We ran r2SCAN on O on the N site (ON) (site 3 of 6) in Ta5W2CN6 in P3m1, No. 156 (4.17% O-doped) and found that its a-axis lattice constant is 2.936 Å, its c-axis length is 20.08 Å, its mean distance between the dopant and its 6 nearest neighbours is 2.263 Å and its volumetric strain based on volume per atom is 0.095 %.
We ran HSE06 on Ba2Pd3Ga4Sn in C222, No. 21 and found that its average DOS within approximately ±0.4 eV of the Fermi level is 0.454 states/eV per atom.
We ran PET-MAD-S 1.6 (machine-learned potential) on SrAuSn2 in Cmcm, No. 63 and found that its formation energy per atom is -0.60 eV per atom.
When V3MoN4 in P-6m2, No. 187 is calculated with r2SCAN, the theoretical density is 7.083 g/cm^3, the mean distance to the closest neighbouring atom is 2.082 Å, the a-axis lattice constant is 5.546 Å, the c-axis length is 2.683 Å, the mean interatomic distance between molybdenum and its 6 nearest neighbouring atoms is 2.122 Å and the mean interatomic distance between vanadium and its 6 nearest neighbouring atoms is 2.078 Å.
When the BeHgS2(110) surface in I-42d, No. 122 (thickness t = 7.7 Å) is calculated with WC (remark: doubtful: it includes the strain energy of another functional's geometry), the surface energy per unit area is 0.42 J/m2.
We ran rev-vdW-DF2 on the Au3CuIn2Sn6(10-10) surface in P-3m1, No. 164 (thickness t = 7.6 Å) (remark: doubtful: it includes the strain energy of another functional's geometry) and found that its surface energy per unit area is 0.54 J/m2.
We ran SCAN+rVV10 on YFeAl4 in Pmma, No. 51 and found that its average DOS within approximately ±0.4 eV of the Fermi level is 0.479 states/eV per atom.
We ran r2SCAN on Cl on the S site (ClS) in Y2SiS in I41/amd, No. 141 (10% Cl-doped) and found that its average DOS within approximately ±0.4 eV of the Fermi level is 0.171 states/eV per atom.
When La2NiGeO6 in C2/m is calculated with r2SCAN (remark: not the ground state), the max. atomic spin moment m_s is 1.675 Bohr magnetons.
We ran r2SCAN+D3(BJ) on ScHfTaO6 in P42nm, No. 102 and found that its theoretical max. energy gap near E_F is 3.983 eV and its theoretical E_gap (HOMO-LUMO) is 3.983 eV.
When a neutral vacant O site (VO) (next to 2 Ti) in Ba3Ti2PbO9 in P-3m1, No. 164 (30 atoms per supercell) is calculated with AM05, the theoretical max. energy gap near E_F is 2.145 eV and the theoretical E_gap (HOMO-LUMO) is 2.145 eV.
When the Nb5In(110) surface in P4/mmm, No. 123 (thickness t = 7.2 Å) is calculated with HSE06, the work function is 4.61 eV.
We ran r2SCAN on the (10-10) surface of La2Rh3Zn in P63/mmc (9.6 Å film) and found that its average DOS within approximately ±0.2 eV of the Fermi level is 0.658 states/eV per atom.
We ran rev-vdW-DF2 on neutral Ti on the W site (TiW) (site 1 of 3) in TiTa6W5 in Immm, No. 71 (supercell size: 24 atoms, reference: pure elements) (remark: doubtful: it includes the strain energy of another functional's geometry) and found that its defect formation enthalpy ΔH_f is 0.35 eV.
When Hf on the Nb site (HfNb) (4-fold site) in Ba2Nb5O9 in P4/mmm, No. 123 (10% Hf-doped) is calculated with r2SCAN, the average DOS within approximately ±0.4 eV of the Fermi level is 0.211 states/eV per atom.
When Bi3SbGe2O10 in P1 is calculated with HSE06 (remark: doubtful: it includes the strain energy of another functional's geometry), the formation energy referenced to the Cmc21 phases of Bi2GeO5 and Sb2GeO5 is 2.962 meV/atom.